DFT results

When Au2Pd9Mo (P4/mmm, tetragonal) is calculated with r²SCAN, the electric field gradient V_zz at Mo is 1.28 ×10²¹ V/m², the η_Q(Mo) is 0.00, the unsigned quadrupole coupling constant (QCC) of Mo is 0.678 MHz and the frequency of the uppermost Mo NQR line is 0.204 MHz.

When O1-CoO2 (P-3m1) is calculated with r2SCAN+U+rVV10, the electric field gradient V_zz at Co is 12.3 ×10²¹ V/m², the η_Q(Co) is 0.86, the unsigned quadrupole coupling constant (QCC) of Co is 125 MHz, the frequency of the uppermost Co NQR line is 24.6 MHz, the electric field gradient V_zz at O is -2.57 ×10²¹ V/m² and the η_Q(O) is 0.01.

We ran r²SCAN on GaNiLi (P6_3/mmc, hexagonal) and found that its electric field gradient V_zz at Li is 0.14 ×10²¹ V/m², its η_Q(Li) is 0.00, its unsigned quadrupole coupling constant (QCC) of Li is 0.131 MHz, its frequency of the uppermost Li NQR line is 0.066 MHz, its electric field gradient V_zz at Ni is 2.40 ×10²¹ V/m² and its η_Q(Ni) is 0.00.

When ZnNa2AsH (P2_1/m, monoclinic) is calculated with r²SCAN, the electric field gradient V_zz at Zn is 4.25 ×10²¹ V/m², the η_Q(Zn) is 0.29, the unsigned quadrupole coupling constant (QCC) of Zn is 12.5 MHz, the frequency of the uppermost Zn NQR line is 3.70 MHz, the electric field gradient V_zz at As is -4.66 ×10²¹ V/m² and the η_Q(As) is 0.39.

When NiSrSi (P2_13, cubic) is calculated with r²SCAN, the electric field gradient V_zz at Sr is -2.52 ×10²¹ V/m², the η_Q(Sr) is 0.00, the unsigned quadrupole coupling constant (QCC) of Sr is 18.6 MHz, the frequency of the uppermost Sr NQR line is 3.10 MHz, the electric field gradient V_zz at Ni is 0.97 ×10²¹ V/m² and the η_Q(Ni) is 0.00.

When RbTlCdBr4 (P21/m) is calculated with r2SCAN+rVV10, the electric field gradient V_zz at Rb is -1.64 ×10²¹ V/m², the η_Q(Rb) is 0.15, the unsigned quadrupole coupling constant (QCC) of Rb is 5.28 MHz, the frequency of the uppermost Rb NQR line is 2.65 MHz, the electric field gradient V_zz at Tl is -5.80 ×10²¹ V/m² and the η_Q(Tl) is 0.96.

We ran r2SCAN+U on Cr2Cu3O8 (P-1, triclinic) and found that its electric field gradient V_zz at Cr is 5.34 ×10²¹ V/m², its η_Q(Cr) is 0.95, its unsigned quadrupole coupling constant (QCC) of Cr is 19.4 MHz and its frequency of the uppermost Cr NQR line is 11.0 MHz.

We ran r²SCAN on Zn2TiHf3 (P4/mmm, tetragonal) and found that its electric field gradient V_zz at Ti is 3.40 ×10²¹ V/m², its η_Q(Ti) is 0.00, its unsigned quadrupole coupling constant (QCC) of Ti is 20.3 MHz, its frequency of the uppermost Ti NQR line is 4.35 MHz, its electric field gradient V_zz at Zn is -1.08 ×10²¹ V/m² and its η_Q(Zn) is 0.00.

When Sn6YLa (P4/mmm, tetragonal) is calculated with r²SCAN, the electric field gradient V_zz at La is 1.92 ×10²¹ V/m², the η_Q(La) is 0.00, the unsigned quadrupole coupling constant (QCC) of La is 9.57 MHz, the frequency of the uppermost La NQR line is 2.05 MHz, the electric field gradient V_zz at Y is -1.18 ×10²¹ V/m² and the η_Q(Y) is 0.00.

We ran r2SCAN+rVV10 on CsK2ScI6 (R3) and found that its electric field gradient V_zz at Cs is 3.00 ×10²¹ V/m², its η_Q(Cs) is 0.00, its unsigned quadrupole coupling constant (QCC) of Cs is 0.249 MHz, its frequency of the uppermost Cs NQR line is 0.053 MHz, its electric field gradient V_zz at Sc is -0.189 ×10²¹ V/m² and its η_Q(Sc) is 0.00.

We ran r2SCAN+rVV10 on La3AlC3 (Pmma) and found that its electric field gradient V_zz at Al is -4.02 ×10²¹ V/m², its η_Q(Al) is 0.03, its unsigned quadrupole coupling constant (QCC) of Al is 14.2 MHz and its frequency of the uppermost Al NQR line is 4.27 MHz.

When C12H14CdN4O7S (Cc, monoclinic) is calculated with r2SCAN+rVV10, the electric field gradient V_zz at Cd is -7.17 ×10²¹ V/m², the η_Q(Cd) is 0.41, the electric field gradient V_zz at S is -22.1 ×10²¹ V/m², the η_Q(S) is 0.70, the unsigned quadrupole coupling constant (QCC) of S is 37.2 MHz and the frequency of the uppermost S NQR line is 20.0 MHz.

We ran r2SCAN+U on FeScF6 (R-3) and found that its electric field gradient V_zz at Fe is -0.24 ×10²¹ V/m², its η_Q(Fe) is 0.00, its electric field gradient V_zz at Sc is -0.23 ×10²¹ V/m², its η_Q(Sc) is 0.00, its unsigned quadrupole coupling constant (QCC) of Sc is 1.22 MHz and its frequency of the uppermost Sc NQR line is 0.261 MHz.

When CdNaPSe4 (I-4, tetragonal) is calculated with r2SCAN+rVV10, the electric field gradient V_zz at P is 0.34 ×10²¹ V/m², the η_Q(P) is 0.00, the electric field gradient V_zz at Se is 46.0 ×10²¹ V/m² and the η_Q(Se) is 0.36.

We ran r²SCAN on Y6RhIr5 (Cmmm) and found that its electric field gradient V_zz at Rh is -0.71 ×10²¹ V/m² and its η_Q(Rh) is 0.93.

We ran r²SCAN on Tl18ZnNa14K6 (Pm-3, cubic) and found that its electric field gradient V_zz at K is -1.98 ×10²¹ V/m², its η_Q(K) is 0.21, its unsigned quadrupole coupling constant (QCC) of K is 2.89 MHz, its frequency of the uppermost K NQR line is 1.46 MHz and its electric field gradient V_zz at Zn is 0.00 ×10²¹ V/m².

We ran r²SCAN on PdNiSrSi2 (I-4m2, tetragonal) and found that its electric field gradient V_zz at Sr is -1.83 ×10²¹ V/m², its η_Q(Sr) is 0.00, its unsigned quadrupole coupling constant (QCC) of Sr is 13.5 MHz, its frequency of the uppermost Sr NQR line is 2.24 MHz, its electric field gradient V_zz at Ni is -0.44 ×10²¹ V/m² and its η_Q(Ni) is 0.00.

We ran r²SCAN on IrZr3N (Cmcm, orthorhombic) and found that its electric field gradient V_zz at N is -0.59 ×10²¹ V/m², its η_Q(N) is 0.04, its unsigned quadrupole coupling constant (QCC) of N is 0.293 MHz and its frequency of the uppermost N NQR line is 0.223 MHz.

When InRh4Sr2As3 (P-4m2, tetragonal) is calculated with r²SCAN, the electric field gradient V_zz at Sr is 2.27 ×10²¹ V/m², the η_Q(Sr) is 0.64, the unsigned quadrupole coupling constant (QCC) of Sr is 16.8 MHz, the frequency of the uppermost Sr NQR line is 2.70 MHz, the electric field gradient V_zz at In is -9.59 ×10²¹ V/m² and the η_Q(In) is 0.00.

We ran r²SCAN on AlZnMg3 (C2/m, monoclinic) and found that its electric field gradient V_zz at Zn is -0.95 ×10²¹ V/m², its η_Q(Zn) is 0.93, its unsigned quadrupole coupling constant (QCC) of Zn is 2.81 MHz, its frequency of the uppermost Zn NQR line is 0.753 MHz, its electric field gradient V_zz at Al is -0.38 ×10²¹ V/m² and its η_Q(Al) is 0.91.

When SrGa2SnO6 (R-3) is calculated with r²SCAN, the electric field gradient V_zz at Sr is -11.8 ×10²¹ V/m², the η_Q(Sr) is 0.00, the unsigned quadrupole coupling constant (QCC) of Sr is 86.8 MHz, the frequency of the uppermost Sr NQR line is 14.5 MHz, the electric field gradient V_zz at Ga is 4.44 ×10²¹ V/m² and the η_Q(Ga) is 0.00.

We ran r²SCAN on Ag4Cu2La3 (C2/m, monoclinic) and found that its electric field gradient V_zz at Cu is 5.66 ×10²¹ V/m², its η_Q(Cu) is 0.00, its unsigned quadrupole coupling constant (QCC) of Cu is 30.1 MHz and its frequency of the uppermost Cu NQR line is 15.1 MHz.

When Np2CsF8 (C2/m, monoclinic) is calculated with r2SCAN+U, the electric field gradient V_zz at Cs is 1.65 ×10²¹ V/m², the η_Q(Cs) is 0.75, the unsigned quadrupole coupling constant (QCC) of Cs is 0.137 MHz and the frequency of the uppermost Cs NQR line is 0.028 MHz.

When SnCa2Se4 (Pbam, orthorhombic) is calculated with r2SCAN+rVV10, the electric field gradient V_zz at Ca is 1.73 ×10²¹ V/m², the η_Q(Ca) is 0.83, the unsigned quadrupole coupling constant (QCC) of Ca is 1.71 MHz, the frequency of the uppermost Ca NQR line is 0.339 MHz, the electric field gradient V_zz at Sn is -10.6 ×10²¹ V/m² and the η_Q(Sn) is 0.16.

When Al5Co2Ba (Immm, orthorhombic) is calculated with r²SCAN, the electric field gradient V_zz at Ba is -8.45 ×10²¹ V/m², the η_Q(Ba) is 0.57, the unsigned quadrupole coupling constant (QCC) of Ba is 48.2 MHz, the frequency of the uppermost Ba NQR line is 25.4 MHz, the electric field gradient V_zz at Co is 1.92 ×10²¹ V/m² and the η_Q(Co) is 0.09.

We ran r²SCAN on RuY3 (Cmcm, orthorhombic) and found that its electric field gradient V_zz at Ru is -5.07 ×10²¹ V/m², its η_Q(Ru) is 0.45, its unsigned quadrupole coupling constant (QCC) of Ru is 56.4 MHz and its frequency of the uppermost Ru NQR line is 16.3 MHz.

We ran r2SCAN+rVV10 on CdC10N2H8I2 (Cmmm) and found that its electric field gradient V_zz at I is -21.1 ×10²¹ V/m², its η_Q(I) is 0.08, its unsigned quadrupole coupling constant (QCC) of I is 352 MHz and its frequency of the uppermost I NQR line is 105 MHz.

We ran r²SCAN on TiMnBa2S6 (R-3m, rhombohedral) and found that its electric field gradient V_zz at Ti is -0.79 ×10²¹ V/m², its η_Q(Ti) is 0.04, its unsigned quadrupole coupling constant (QCC) of Ti is 4.74 MHz and its frequency of the uppermost Ti NQR line is 1.02 MHz.

We ran r2SCAN+U on Pb2Mn3H2P4O16 (P2_1/c, monoclinic) and found that its electric field gradient V_zz at Pb is -10.6 ×10²¹ V/m², its η_Q(Pb) is 0.58, its electric field gradient V_zz at H is 1.52 ×10²¹ V/m², its η_Q(H) is 0.18, its unsigned quadrupole coupling constant (QCC) of H is 0.105 MHz and its frequency of the uppermost H NQR line is 0.084 MHz.

When CrPa8S17 (C2/m) is calculated with r²SCAN, the electric field gradient V_zz at Cr is 0.80 ×10²¹ V/m², the η_Q(Cr) is 0.70, the unsigned quadrupole coupling constant (QCC) of Cr is 2.90 MHz and the frequency of the uppermost Cr NQR line is 1.56 MHz.

We ran r²SCAN on TiSi2O6 (C2/c) and found that its electric field gradient V_zz at Ti is -2.21 ×10²¹ V/m², its η_Q(Ti) is 0.50, its unsigned quadrupole coupling constant (QCC) of Ti is 13.2 MHz, its frequency of the uppermost Ti NQR line is 2.75 MHz, its electric field gradient V_zz at Si is 1.65 ×10²¹ V/m² and its η_Q(Si) is 0.03.

When TlRbSiSe3 (C2/m, monoclinic) is calculated with r2SCAN+rVV10, the electric field gradient V_zz at Rb is 2.84 ×10²¹ V/m², the η_Q(Rb) is 0.11, the unsigned quadrupole coupling constant (QCC) of Rb is 9.18 MHz, the frequency of the uppermost Rb NQR line is 4.60 MHz, the electric field gradient V_zz at Tl is -11.6 ×10²¹ V/m² and the η_Q(Tl) is 0.45.